First-principles data

At the GW (G0W0 from PBEsol) level, zinc-blende silicon carbide (uniaxial [110] strain of -0.75%) shows a theoretical smallest direct gap of 5.511 eV. Experiment gives unstrained SiC (cubic, F-43m) a smallest direct gap of 6.0 eV (300 K).

At the PBE level, cubic Be4TeO7 (space group F-43m) shows a theoretical smallest direct gap of 1.290 eV.

At the B3LYP level, orthorhombic ruthenium disulphide (space group Pnnm) shows a theoretical smallest direct gap of 2.826 eV. Experiment gives RuS2 (Pa-3) a smallest direct gap of 1.85 eV.

At the GW (G0W0 from PBE) level, tetragonal Hf2CaSrO6 (space group P4/mmm) shows a theoretical smallest direct gap of 5.782 eV.

According to r2SCAN, trigonal SnSi5C6 (space group P3m1) (biaxially strained by -0.75% in the (10-10) plane) has a theoretical smallest direct gap of 2.917 eV.

At the HSE06@PBE level, tetragonal SnPbO2 (space group P4mm) (uniaxial [110] strain of +1.5%) shows a theoretical smallest direct gap of 2.470 eV.

At the HSE06@PBE level, orthorhombic ordered Si0.5Sn0.5 (space group I212121) shows a theoretical smallest direct gap of 0.740 eV.

According to HSE06, Pb2ZrTiO6 (space group Pmm2) (-0.5% biaxial strain in the (001) plane) has a theoretical smallest direct gap of 3.619 eV.

At the PBE0 level, Cu2AlGaS4 (space group I-4) (-2% biaxial strain in the (001) plane) shows a theoretical smallest direct gap of 3.194 eV.

According to GW (G0W0 from PBE), tetragonal perovskite lead titanium oxide (biaxially strained by +2% in the (110) plane) has a theoretical smallest direct gap of 4.541 eV.

According to LDA, rhombohedral ordered Mg0.25Zn0.75Se (space group R3m) has a theoretical smallest direct gap of 1.323 eV.

At the HSE06@PBE level, monoclinic GeSiN2O (space group Cm) (biaxially strained by -2.25% in the (001) plane) shows a theoretical smallest direct gap of 5.242 eV.

According to RPBE, GaAlAs2 (space group P3m1) has a theoretical smallest direct gap of 0.741 eV.

At the GW (G0W0 from PBEsol) level, rhombohedral lithium metaarsenate (space group R3m) shows a theoretical smallest direct gap of 3.321 eV.

At the HSE06 level, rhombohedral GeBi2Te4 (space group R-3m) (biaxially strained by -3% in the (0001) plane) shows a theoretical smallest direct gap of 1.109 eV. Experimentally, unstrained GeBi2Te4 (R-3m) has a band gap of 0.18 eV.

At the HSE06@PBE level, monoclinic ordered Hf0.5Zr0.5Cl4 (space group P2) (sheared by +0.75% between the [100] and [010] axes) shows a theoretical smallest direct gap of 5.233 eV.